Simulation summary

compound  system  method  remark  orientationally averaged static electronic polarizability [Å³]
gaseous SbO(OH)2  name: dihydroxooxoantimony  ωB97M-V without VV10//ωB97X-D3(BJ)  not checked against measurements  7.78